First-principles data

Sr$_2$ScPuO$_6$ (#14) by DFT (r2SCAN) => closest Sc–O contact distance 2.11 Å, closest Pu–O contact distance 2.13 Å, closest Sr–O contact distance 2.51 Å
C$_{24}$H$_{12}$I$_4$N$_2$ (#2) by r²SCAN+rVV10 => closest C–H contact distance 1.08 Å, nearest-neighbour spacing d(C–C) 1.22 Å, closest C–N contact distance 1.32 Å, closest C–I contact distance 2.10 Å
RbPuO(AsO$_4$) (#15) by r²SCAN+U => closest As–O contact distance 1.69 Å, closest Pu–O contact distance 2.09 Å, closest Rb–O contact distance 2.73 Å
Ba$_2$Cu$_2$S$_3$ (#12) by r²SCAN+rVV10 => closest Cu–S contact distance 2.27 Å, closest Ba–S contact distance 3.06 Å